Simulation summary

Formula  Functional  Shortest interatomic distance to Fe at the top of the lowest hopping barrier [angstrom]  Elevation above the unadsorbed surface's outermost atom at the activated state of the easiest hop [angstrom]  Bader charge at the transition state of the lowest-barrier hop [e]  Absolute Hirshfeld spin moment of the adatom at the saddle point of the easiest hop [μB]
a single Os adatom on Fe(100)  RPBE  2.22  1.04  -0.62  0.97